First-principles data

Compound; Space group; Method; Splitting of the top two valence bands [eV]
Na2CdO2; P21/c; DFT (r2SCAN); 0.00
KSrPrBr6; P-31c; r²SCAN+rVV10; 0.01